| Formula | Symmetry | Theory | Result |
|---|---|---|---|
| CoAg₃Cl₂F₆ | P-1 | r2SCAN+U | average Bader volume per Ag atom 16.9 Å3; average Bader volume per Co atom 7.5 Å3; average Bader volume per Cl atom 23.9 Å3; average Bader volume per F atom 13.9 Å3 |
| LuWO4Cl | P-1 | r2SCAN + SOC | valence-band spin splitting 0.00 meV; spin-splitting coefficient αVB 0.00 eV Å; conduction-band spin splitting Δc 0.00 meV; SOC-induced spin-splitting parameter α (conduction band) 0.00 eV Å |